Calculations on HNMe2 adsorbed on α-cristobalite SiO2(101) with 4.9 OCH3 per nm² (not dissociated, surface concentration 0.61E14 cm-2) with r2SCAN+rVV10 (remark: distant slab atoms move, so it may depend on the cell's size) yield a min. nonbonded d(H···O), H in adsorbate, O in surface of 2.46 Å.